DFT results

Within r2SCAN meta-GGA, a Ga atom (bonded to 4 O; 3.74 Å from the defect) at an O vacancy holding two H (charge 0; as two H on metals; the missing O was bonded to 3 In and 1 Zn; nearest metals In at 1.8 Å, Zn at 2.0 Å, In at 2.2 Å, In at 2.6 Å and Ga at 3.5 Å) in InGaZnO4 with an amorphous structure (remark: not checked against measurements; a learned potential made the glass; includes a lasting rearrangement of the glass; with the core hole its sign may differ) is found to have an initial-state Ga 1s binding-energy shift (relative to its element's mean in the defect-free film) of -0.05 eV and an initial-state Ga 1s binding-energy shift (relative to the same atom without the defect) of -0.29 eV.